Computed values

formula & space group & system & theory & remark & result \\
\hline
α-Al$_{2}$O$_{3}$ & - & Cl$_{\mathrm{O}}$ defect & r²SCAN & this charge state isn't settled & closest chlorine–aluminum distance, charge state 0 2.13 Å; chlorine displacement from the lattice site in the 0 charge state 0.16 Å \\
ordered Sc$_{0.125}$Al$_{0.875}$N & Cm, #8 & Cl$_{\mathrm{i}}$ defect, chemically ordered alloy & r²SCAN & - & closest chlorine–aluminum distance, charge state +4 2.29 Å; closest chlorine–nitrogen distance, charge state +1 1.72 Å; closest chlorine–nitrogen distance, charge state 0 2.07 Å; closest chlorine–aluminum distance, charge state -1 2.10 Å \\
Al$_{7}$BN$_{8}$ & Cm, #8 & Cl$_{\mathrm{N}}$ defect, ordered alloy, lattice site 2a, coordination shell B ×1, Al ×3 at avg. 1.83 Å & r²SCAN & this charge state isn't settled & closest chlorine–aluminum distance, charge state +2 2.21 Å; chlorine displacement from the lattice site in the +2 charge state 0.18 Å; closest chlorine–aluminum distance, charge state 0 2.21 Å; chlorine displacement from the lattice site in the 0 charge state 0.05 Å; closest chlorine–boron distance, charge state -2 1.79 Å; chlorine displacement from the lattice site in the -2 charge state 1.67 Å \\
Al$_{2}$MgO$_{4}$ spinel & Fd$\bar{3}$m, #227 & Cl$_{\mathrm{O}}$ defect & HSE & - & closest chlorine–aluminum distance, charge state +1 2.30 Å; chlorine displacement from the lattice site in the +1 charge state 0.42 Å \\